r²SCAN run on SrSnSi in C2/m, No. 12 finished: bare Drude plasma energy = 1.54 eV, smallest eigenvalue of the unscreened plasma frequency tensor = 1.03 eV, lowest plasmon energy = 12.70 eV, solar-weighted absorptance of an optically thick sample = 55 %, visible light transmission (VLT) through a 10 nm film = 19 %, hyperbolic bandwidth = 0.01 eV